First-principles data

MoS2, atomically thin sheet, uniaxially strained by -1.5% along a shortest lattice vector by r²SCAN → calculated smallest direct gap 1.846 eV
ordered Si0.75Ge0.25 (P-4m2, #115) by r²SCAN → volume 20.7 Å³/atom
CsCl-type AgZn by r²SCAN → bulk modulus 109 GPa
Cd4Hg2STe5 (P3m1, #156), under uniaxial strain of +2% in the [0001] direction by Stillinger-Weber (force field) → energy relative to the unstrained cell 2.384 meV/atom, uniaxial stress, positive in tension 1.184 GPa
Pt3NiSi4 (Pm) by AM05 (remark: doubtful: it includes the strain energy of another functional's geometry) → formation energy -0.70 eV/atom
Mg5ZnO6 (C2/m, #12), ε_biax = -3% in the (001) plane by GGA-PBE → lattice constant a 12.74 Å, lattice constant b 2.926 Å, lattice constant c 6.113 Å, density 4.231 g/cm³, mean distance to the nearest neighbour 2.066 Å, shortest distance from Mg to its first shell of neighbours 2.060 Å
Cu2NiAl (Fm-3m, #225), pressurized to 6 GPa by vdW-DF-cx → density of states within about 0.2 eV of the Fermi level 0.392 states/eV per atom, mean Fermi velocity 8.179 10⁵ m/s
ZrTe2, atomically thin sheet, biaxially strained in plane by +3% by GGA-PBEsol → calculated band gap 0.00 eV